Hf2Zr2O [P-3m1] / r2SCAN / magnetic moment 0.00 μB per atom